Computed values

NiCo5Fe6 (P-3m1) by PBEsol+DMFT => largest lasting moment of a d shell in the paramagnet 2.342 μB, largest instantaneous moment of a d shell 2.631 μB
TlCsBr2 (R-3m), S_Br, 1 in 14 by SevenNet-l3i5 (machine-learned potential) => substitution energy 1.94 eV
HgPbBaO2Br2 (Cm), (0 1 0) facet, 10.3 Å film by r2SCAN => ionization energy 5.45 eV
NbHfTiC3 (I4mm) by PBEsol => density of states within about 0.2 eV of the Fermi level 0.263 states/eV per atom